First-principles data

r²SCAN+rVV10 on rescaled rev-vdW-DF2 geometries gives Cl in place of one Rh atom 4.3 Å below the Al/Rh-terminated RhAl(110) surface (remark: the same calculation in rev-vdW-DF2 missed its lab check on pure metals) a Cl-for-Rh substitutional energy with μ(Cl) = E(HCl, gas) − ½E(H2, gas) and μ(Rh) = E(solid Rh) per atom of 5.97 eV. r²SCAN+rVV10 on rescaled rev-vdW-DF2 geometries gives one tin atom incorporated on the nickel sublattice of NiAl at 2.1 Å below the Al/Ni-terminated (110) face (remark: the same calculation in rev-vdW-DF2 missed its lab check on pure metals; metastable, as a structure with a displaced host atom lies over 1 eV lower) a substitution energy (Sn taken from solid α-Sn, Ni returned to ferromagnetic solid Ni) of 3.04 eV and a segregation energy E_seg with respect to the same type of site at a depth of 4.2 Å (negative if this site is favoured) of -0.79 eV. BEEF-vdW on rescaled rev-vdW-DF2 geometries gives Sn substituting for one Si atom at a depth of 0.5 Å in Si-terminated tetragonal MoSi2(112) (remark: the same calculation in rev-vdW-DF2 missed its lab check on pure metals) an energy change on replacing one silicon atom with tin (source: solid α-tin, sink: solid silicon) of 0.17 eV and a segregation energy E_seg with respect to the same type of site at a depth of 4.4 Å (negative if this site is favoured) of -1.82 eV. r²SCAN+rVV10 on rescaled rev-vdW-DF2 geometries predicts that Br substituting for one Rh atom at a depth of 5.2 Å in Rh(110) (remark: the same calculation in rev-vdW-DF2 missed its lab check on pure metals) has a Br-for-Rh substitutional energy with μ(Br) = E(HBr, gas) − ½E(H2, gas) and μ(Rh) = E(solid Rh) per atom of 3.27 eV. r²SCAN+rVV10 on rescaled rev-vdW-DF2 geometries predicts that Pt in place of one Si atom in the top plane of the Si/Ti-terminated C54-TiSi2(131) surface (cell edges a₀ < b₀ < c₀) (remark: the same calculation in rev-vdW-DF2 missed its lab check on pure metals) has an E_f(Pt_Si) with respect to solid Pt and Si of 0.05 eV and a segregation energy E_seg with respect to the same type of site at a depth of 4.6 Å (negative if this site is favoured) of -0.76 eV. r²SCAN+rVV10 on rescaled rev-vdW-DF2 geometries predicts that Si substituting for one Mo atom at a depth of 0.7 Å in Mo(111) (remark: the same calculation in rev-vdW-DF2 missed its lab check on pure metals) has an E_f(Si_Mo) with respect to solid Si and Mo of -1.28 eV and a segregation energy E_seg with respect to the same type of site at a depth of 5.2 Å (negative if this site is favoured) of -1.18 eV. BEEF-vdW on rescaled rev-vdW-DF2 geometries predicts that one molybdenum atom incorporated on the silicon sublattice of CoSi2 at 3.8 Å below the Co/Si-terminated (110) face (remark: the same calculation in rev-vdW-DF2 missed its lab check on pure metals) has an E_f(Mo_Si) with respect to solid Mo and Si of 0.78 eV. BEEF-vdW on rescaled rev-vdW-DF2 geometries predicts that one zinc atom incorporated on the silicon sublattice of NiSi at 0.3 Å below the Ni/Si-terminated (111) face (axes chosen so that b < a < c) (remark: the same calculation in rev-vdW-DF2 missed its lab check on pure metals) has an E_f(Zn_Si) with respect to solid Zn and Si of 0.16 eV and a segregation energy E_seg with respect to the same type of site at a depth of 4.9 Å (negative if this site is favoured) of -0.43 eV. rev-vdW-DF2 predicts that Si/Ti-terminated Ti5Si3(0001) with one Si atom 2.6 Å below the surface replaced by Al (remark: this method missed its lab check on pure metals) has an E_f(Al_Si) with respect to solid Al and Si of 1.29 eV and a segregation energy E_seg with respect to the same type of site at a depth of 5.1 Å (negative if this site is favoured) of -0.07 eV. rev-vdW-DF2 predicts that O in place of one W atom 3.1 Å below the Si-terminated tetragonal WSi2(112) surface (O relaxes off the site) (remark: this method missed its lab check on pure metals) has an E_sub (O from H2O(g) − H2(g), W to W(s)) of 2.30 eV and a segregation energy E_seg with respect to the same type of site at a depth of 5.1 Å (negative if this site is favoured) of -0.76 eV. rev-vdW-DF2 predicts that Al-substituted Cu(111) (one host atom replaced in the top layer) (remark: this method missed its lab check on pure metals) has an E_f(Al_Cu) with respect to solid Al and Cu of -0.81 eV and a segregation energy E_seg with respect to the same type of site at a depth of 4.1 Å (negative if this site is favoured) of -0.11 eV. r²SCAN+rVV10 on rescaled rev-vdW-DF2 geometries gives a substitutional gallium impurity on a host site 2.3 Å below the stepped (10-15) face of ruthenium (remark: the same calculation in rev-vdW-DF2 missed its lab check on pure metals) a substitution energy of Ga for Ru (Ga referenced to gas-phase GaH3 minus 3/2 H2, Ru to solid Ru) of -2.04 eV and a segregation energy E_seg with respect to the same type of site at a depth of 3.9 Å (negative if this site is favoured) of -0.28 eV.